- (001)-oriented α-cristobalite GeO₂ surface (P4₁2₁2), 7.2 Å film: GGA-PBEsol mean distance to the nearest neighbour 1.714 Å, distance between the film's outermost nuclei 6.589 Å, shortest distance between two atoms 1.629 Å
- (112̄0)-oriented CsICl₂ surface (R3̄m), 12.0 Å film: DFT-LDA mean distance to the nearest neighbour 2.762 Å, distance between the film's outermost nuclei 9.250 Å, shortest distance between two atoms 2.527 Å
- fluorite CdF2 (Fm-3m), (111) surface, 12.7 Å film: GGA-PBE mean distance to the nearest neighbour 2.374 Å, distance between the film's outermost nuclei 11.10 Å, shortest distance between two atoms 2.373 Å
- PdPt2Co3O6 (C2/m), (010) surface, 4.2 Å film: GGA-PBEsol mean distance to the nearest neighbour 1.860 Å, distance between the film's outermost nuclei 2.801 Å, shortest distance between two atoms 1.820 Å
- (112̄0)-oriented NbKS₂ surface (P6₃/mmc), 5.1 Å film: GGA-PBEsol mean distance to the nearest neighbour 2.595 Å, distance between the film's outermost nuclei 4.501 Å, shortest distance between two atoms 2.365 Å
- (101̄0)-oriented wurtzite GaP surface, 6.7 Å film: GGA-PBE mean distance to the nearest neighbour 2.322 Å, distance between the film's outermost nuclei 4.948 Å, shortest distance between two atoms 2.281 Å
- HfNb2CN2 (Imm2), (010) surface, 4.4 Å film: GGA-PBEsol mean distance to the nearest neighbour 2.157 Å, distance between the film's outermost nuclei 2.559 Å, shortest distance between two atoms 2.105 Å
- (101̄0)-oriented wurtzite ZnSe surface, 3.5 Å film: r²SCAN mean distance to the nearest neighbour 2.371 Å, distance between the film's outermost nuclei 1.629 Å, shortest distance between two atoms 2.371 Å
- (100)-oriented NiRuTa₄ surface (I422), 9.4 Å film: GGA-PBE mean distance to the nearest neighbour 2.580 Å, distance between the film's outermost nuclei 7.475 Å, shortest distance between two atoms 2.509 Å
- CaAl2Ge2 (P-3m1), (10-11) surface, 13.0 Å film: GGA-PBE mean distance to the nearest neighbour 2.626 Å, distance between the film's outermost nuclei 12.68 Å, shortest distance between two atoms 2.464 Å
- (100)-oriented SnCuO₂ surface (P4/nmm), 7.6 Å film: GGA-PBEsol mean distance to the nearest neighbour 2.014 Å, distance between the film's outermost nuclei 5.966 Å, shortest distance between two atoms 1.861 Å
- (110)-oriented Rb₂ClI surface (P4/mmm), 11.7 Å film: r²SCAN mean distance to the nearest neighbour 3.467 Å, distance between the film's outermost nuclei 9.566 Å, shortest distance between two atoms 3.283 Å